DFT results

Within SOGGA, SrCa3Au2Sb2 in P-4m2 is found to have a polycrystalline transverse sound velocity of 2.067 km/s and a Debye temperature derived from elastic moduli of 230.6 K.
NbRhCo2Ni2 in Imm2, No. 44 was studied in PET-OMat-S (machine-learned potential), where its polycrystalline transverse sound velocity equals 3.186 km/s and its Debye temperature derived from elastic moduli equals 457.7 K.
SrSF in C2/m, No. 12 was studied in HSEsol+SOC, where its polycrystalline transverse sound velocity equals 2.679 km/s and its Debye temperature derived from elastic moduli equals 332.8 K.
Within BEEF-vdW, MgAs3P in Pc, No. 7 is found to have a polycrystalline transverse sound velocity of 2.659 km/s and a Debye temperature derived from elastic moduli of 307.4 K.
VCrNi8 in P4/m, No. 83 was studied in MACE-MPA-0 (machine-learned potential), where its polycrystalline transverse sound velocity equals 3.297 km/s and its Debye temperature derived from elastic moduli equals 491.1 K.
Li4AgAu3Se4 in C2/m, No. 12 was studied in r2SCAN (remark: doubtful: it relaxed to a cell whose proportions differ from the given one's by over 8%), where its polycrystalline transverse sound velocity equals 1.067 km/s and its Debye temperature derived from elastic moduli equals 128.5 K.
Within PBEsol, Al5P2Sb3 in I-4m2, No. 119 is found to have a polycrystalline transverse sound velocity of 3.034 km/s and a Debye temperature derived from elastic moduli of 342.3 K.
KRbCrH5 in Pmmm, No. 47 was studied in PET-OMat-S (machine-learned potential) (remark: not the ground state), where its polycrystalline transverse sound velocity equals 2.354 km/s and its Debye temperature derived from elastic moduli equals 300.3 K.
Cu2CrAlO4 in C2/m was studied in PBEsol, where its polycrystalline transverse sound velocity equals 3.527 km/s and its Debye temperature derived from elastic moduli equals 543.1 K.
Cs6B2SO5 in Pm was studied in MACE-MPA-0 (machine-learned potential), where its polycrystalline transverse sound velocity equals 1.105 km/s and its Debye temperature derived from elastic moduli equals 113.9 K.
In2VAsO8 in Amm2, No. 38 was studied in PET-OMAD-S (machine-learned potential), where its polycrystalline transverse sound velocity equals 2.877 km/s and its Debye temperature derived from elastic moduli equals 400.7 K.
SnPtS4 in Imma, No. 74 was studied in r2SCAN, where its polycrystalline transverse sound velocity equals 2.415 km/s and its Debye temperature derived from elastic moduli equals 283.4 K.
Cr6PdPtN2 in Fm-3m, No. 225 was studied in PBEsol, where its polycrystalline transverse sound velocity equals 4.086 km/s and its Debye temperature derived from elastic moduli equals 611.0 K.
Ta4V4AlSn3 in P2/m was studied in MACE-MPA-0 (machine-learned potential), where its polycrystalline transverse sound velocity equals 2.781 km/s and its Debye temperature derived from elastic moduli equals 354.0 K.
Bi2TeS3 in P1 was studied in r2SCAN, where its polycrystalline transverse sound velocity equals 1.117 km/s and its Debye temperature derived from elastic moduli equals 118.7 K.
B3P2Sb in Imm2 was studied in r2SCAN, where its polycrystalline transverse sound velocity equals 5.583 km/s and its Debye temperature derived from elastic moduli equals 765.4 K.
Within MACE-MPA-0 (machine-learned potential), ScZn2SbS5O in P1 is found to have a polycrystalline transverse sound velocity of 2.474 km/s and a Debye temperature derived from elastic moduli of 309.4 K.
Within PBEsol, NiGe2 in Pnnm, No. 58 is found to have a polycrystalline transverse sound velocity of 2.802 km/s and a Debye temperature derived from elastic moduli of 376.8 K.
Na2LiN9 in C2/m, No. 12 was studied in SevenNet-l3i5 (machine-learned potential), where its polycrystalline transverse sound velocity equals 2.115 km/s and its Debye temperature derived from elastic moduli equals 296.0 K.
Within PET-OMat-S (machine-learned potential), Ta5NbSi4 in P4/m is found to have a polycrystalline transverse sound velocity of 2.981 km/s and a Debye temperature derived from elastic moduli of 393.1 K.
YAsO3 in R3m, No. 160 was studied in LDA, where its polycrystalline transverse sound velocity equals 2.289 km/s and its Debye temperature derived from elastic moduli equals 302.1 K.
Within PBEsol, BaSr3Ag4P2As2 in Cm, No. 8 is found to have a polycrystalline transverse sound velocity of 2.435 km/s and a Debye temperature derived from elastic moduli of 279.0 K.
Ca6PdSb2Au3 in Immm was studied in MACE-MPA-0 (machine-learned potential), where its polycrystalline transverse sound velocity equals 1.774 km/s and its Debye temperature derived from elastic moduli equals 199.7 K.
Zn7S6Te in Imm2, No. 44 was studied in PBEsol, where its polycrystalline transverse sound velocity equals 2.684 km/s and its Debye temperature derived from elastic moduli equals 327.4 K.